Computed values

monoclinic MgBi₂O₄ (C2/m), at 1.5 gigapascals
functional: SevenNet-l3i5 (machine-learned potential)
volume: 14.3 Å³ per atom